Computed values

Q: What does DD-RSH-CAM with spin-orbit coupling give for ordered Rb0.5Na0.5Br (space group R-3m)?
A: The calculated band-gap energy is 7.27 eV.

Task: estimate the r2SCAN result for LiMg2In3 intermetallic (space group Pmma).
Answer: calculated band-gap energy 0.00 eV

Task: estimate the GW (G0W0@r2SCAN) result for 2H-SeZn.
Answer: calculated band-gap energy 2.77 eV
When SeZn (P63mc) is measured, the band gap is 2.8 eV (wurtzite, 300 K, direct).

Q: What does r2SCAN give for Ca3Mg3Pd2Pt intermetallic (space group P-62m)?
A: The calculated band-gap energy is 0.00 eV.

Task: estimate the r2SCAN result for BrHSr (space group P4/nmm).
Answer: calculated band-gap energy 4.27 eV

Task: estimate the HSE06 result for Br6GeRb2 (space group Fm-3m).
Answer: calculated band-gap energy 1.74 eV

Task: estimate the HSE06 result for AgAuS (silver gold sulfide) (space group Cmcm).
Answer: calculated band-gap energy 1.21 eV

Q: What does evGW0 give for La2ZnO4 (space group I4/mmm)?
A: The calculated band-gap energy is 2.70 eV.